Calculated properties

Calculations on Cd2SiAs4 (space group Pnma) with r2SCAN yield a field gradient Vzz (Cd) of 10.7 ×10²¹ V/m², a field gradient's asymmetry (Cd) of 0.19, a field gradient Vzz (Si) of -0.60 ×10²¹ V/m² and a field gradient's asymmetry (Si) of 0.43.

With r2SCAN, we obtain for Zn3Ag2Nb (space group P4/mmm) a field gradient Vzz (Nb) of 4.43 ×10²¹ V/m², a field gradient's asymmetry (Nb) of 0.00, a quadrupole coupling size (Nb) of 34.3 MHz, a highest NQR line (Nb) of 5.71 MHz, a field gradient Vzz (Ag) of 2.38 ×10²¹ V/m² and a field gradient's asymmetry (Ag) of 0.00.

Calculations on Bi3Tl4SbSe8 (space group R-3m) with r²SCAN+rVV10 yield a field gradient Vzz (Bi) of -0.44 ×10²¹ V/m², a field gradient's asymmetry (Bi) of 0.19, a quadrupole coupling size (Bi) of 4.52 MHz, a highest NQR line (Bi) of 0.751 MHz, a field gradient Vzz (Sb) of -0.39 ×10²¹ V/m² and a field gradient's asymmetry (Sb) of 0.00.

With r2SCAN, we obtain for CuRu4Sc5 (space group P4/mmm) a field gradient Vzz (Cu) of -3.08 ×10²¹ V/m², a field gradient's asymmetry (Cu) of 0.00, a quadrupole coupling size (Cu) of 16.4 MHz and a highest NQR line (Cu) of 8.19 MHz.

With r2SCAN, we obtain for Pd2Y (space group Cmcm) a field gradient Vzz (Y) of 1.95 ×10²¹ V/m² and a field gradient's asymmetry (Y) of 0.40.

With r2SCAN, we obtain for Fe2NbB2 (space group I4/mmm) a field gradient Vzz (B) of -0.37 ×10²¹ V/m², a field gradient's asymmetry (B) of 0.00, a quadrupole coupling size (B) of 0.363 MHz and a highest NQR line (B) of 0.181 MHz.

Calculations on KNaV4O9·2H2O (space group C2/c) with r²SCAN+U yield a field gradient Vzz (K) of -1.09 ×10²¹ V/m², a field gradient's asymmetry (K) of 0.56, a quadrupole coupling size (K) of 1.59 MHz, a highest NQR line (K) of 0.834 MHz, a field gradient Vzz (Na) of 1.36 ×10²¹ V/m² and a field gradient's asymmetry (Na) of 0.15.

With r²SCAN+rVV10, we obtain for LaAsOSe2 (space group P4/nmm) a field gradient Vzz (La) of 6.88 ×10²¹ V/m², a field gradient's asymmetry (La) of 0.00, a quadrupole coupling size (La) of 34.3 MHz, a highest NQR line (La) of 7.35 MHz, a field gradient Vzz (As) of -9.97 ×10²¹ V/m² and a field gradient's asymmetry (As) of 0.00.

With r2SCAN, we obtain for RbZn2BO3Cl2 (space group R32) a field gradient Vzz (Rb) of 1.71 ×10²¹ V/m², a field gradient's asymmetry (Rb) of 0.00, a quadrupole coupling size (Rb) of 5.54 MHz, a highest NQR line (Rb) of 2.77 MHz, a field gradient Vzz (Zn) of 0.80 ×10²¹ V/m² and a field gradient's asymmetry (Zn) of 0.00.

With r2SCAN, we obtain for K5H4Cl (space group R-3m) a field gradient Vzz (Cl) of 1.66 ×10²¹ V/m², a field gradient's asymmetry (Cl) of 0.00, a quadrupole coupling size (Cl) of 3.29 MHz and a highest NQR line (Cl) of 1.64 MHz.

Calculations on Y3Mg3CuZnGa (space group P-6) with r2SCAN yield a field gradient Vzz (Cu) of 0.29 ×10²¹ V/m², a field gradient's asymmetry (Cu) of 0.00, a quadrupole coupling size (Cu) of 1.54 MHz, a highest NQR line (Cu) of 0.768 MHz, a field gradient Vzz (Zn) of -1.29 ×10²¹ V/m² and a field gradient's asymmetry (Zn) of 0.00.

With r2SCAN, we obtain for AlAu4Sr2Ge3 (space group P-4m2) a field gradient Vzz (Sr) of 1.69 ×10²¹ V/m², a field gradient's asymmetry (Sr) of 0.94, a quadrupole coupling size (Sr) of 12.5 MHz, a highest NQR line (Sr) of 1.92 MHz, a field gradient Vzz (Al) of -1.77 ×10²¹ V/m² and a field gradient's asymmetry (Al) of 0.00.

With r²SCAN+U, we obtain for IrCuAgO4 (space group Imma) a field gradient Vzz (Ag) of -4.21 ×10²¹ V/m², a field gradient's asymmetry (Ag) of 0.91, a field gradient Vzz (Cu) of -10.4 ×10²¹ V/m², a field gradient's asymmetry (Cu) of 0.32, a quadrupole coupling size (Cu) of 55.5 MHz and a highest NQR line (Cu) of 28.2 MHz.

With r2SCAN, we obtain for CaRuIn4 (space group Cmcm) a field gradient Vzz (Ca) of 2.14 ×10²¹ V/m², a field gradient's asymmetry (Ca) of 0.10, a quadrupole coupling size (Ca) of 2.11 MHz, a highest NQR line (Ca) of 0.453 MHz, a field gradient Vzz (Ru) of -4.05 ×10²¹ V/m² and a field gradient's asymmetry (Ru) of 0.34.

With r²SCAN+rVV10, we obtain for Bi5SnLa2 (space group Cmmm) a field gradient Vzz (La) of 0.93 ×10²¹ V/m², a field gradient's asymmetry (La) of 0.33, a quadrupole coupling size (La) of 4.65 MHz, a highest NQR line (La) of 0.986 MHz, a field gradient Vzz (Sn) of 18.7 ×10²¹ V/m² and a field gradient's asymmetry (Sn) of 0.01.

With r2SCAN, we obtain for Sc2CuAl9 (space group P4/mmm) a field gradient Vzz (Sc) of 0.07 ×10²¹ V/m², a field gradient's asymmetry (Sc) of 0.00, a quadrupole coupling size (Sc) of 0.382 MHz, a highest NQR line (Sc) of 0.082 MHz, a field gradient Vzz (Cu) of 0.98 ×10²¹ V/m² and a field gradient's asymmetry (Cu) of 0.00.

Calculations on HgLiFrPo2 (space group Cmme) with r²SCAN+rVV10 yield a field gradient Vzz (Po) of 116 ×10²¹ V/m² and a field gradient's asymmetry (Po) of 0.04.

Calculations on Hg2CsCl4 (space group P-1) with r²SCAN+rVV10 yield a field gradient Vzz (Cs) of -7.33 ×10²¹ V/m², a field gradient's asymmetry (Cs) of 0.56, a quadrupole coupling size (Cs) of 0.608 MHz and a highest NQR line (Cs) of 0.126 MHz.

With r2SCAN, we obtain for layered perovskite RuSr2O4 (space group I4/mmm) a field gradient Vzz (Sr) of -3.44 ×10²¹ V/m², a field gradient's asymmetry (Sr) of 0.00, a quadrupole coupling size (Sr) of 25.4 MHz, a highest NQR line (Sr) of 4.23 MHz, a field gradient Vzz (Ru) of -2.90 ×10²¹ V/m² and a field gradient's asymmetry (Ru) of 0.00.

With r2SCAN, we obtain for Al3Mg2 (space group R-3m) a field gradient Vzz (Mg) of 0.24 ×10²¹ V/m², a field gradient's asymmetry (Mg) of 0.00, a quadrupole coupling size (Mg) of 1.18 MHz and a highest NQR line (Mg) of 0.353 MHz.

With r2SCAN, we obtain for BiNi5Sc12 (space group Immm) a field gradient Vzz (Bi) of 12.5 ×10²¹ V/m², a field gradient's asymmetry (Bi) of 0.07, a quadrupole coupling size (Bi) of 128 MHz and a highest NQR line (Bi) of 21.3 MHz.

Calculations on LaNi (space group Pnma) with r2SCAN yield a field gradient Vzz (La) of 8.68 ×10²¹ V/m², a field gradient's asymmetry (La) of 0.69, a quadrupole coupling size (La) of 43.2 MHz, a highest NQR line (La) of 8.79 MHz, a field gradient Vzz (Ni) of -5.03 ×10²¹ V/m² and a field gradient's asymmetry (Ni) of 0.22.

With r2SCAN, we obtain for Al2Au4Ca (space group I4/mmm) a field gradient Vzz (Ca) of 1.66 ×10²¹ V/m², a field gradient's asymmetry (Ca) of 0.00, a quadrupole coupling size (Ca) of 1.63 MHz, a highest NQR line (Ca) of 0.350 MHz, a field gradient Vzz (Al) of -0.43 ×10²¹ V/m² and a field gradient's asymmetry (Al) of 0.00.

Calculations on InGeF5 (space group C2/m) with r²SCAN+rVV10 yield a field gradient Vzz (In) of -2.20 ×10²¹ V/m², a field gradient's asymmetry (In) of 0.04, a quadrupole coupling size (In) of 41.0 MHz, a highest NQR line (In) of 6.83 MHz, a field gradient Vzz (Ge) of -9.91 ×10²¹ V/m² and a field gradient's asymmetry (Ge) of 0.51.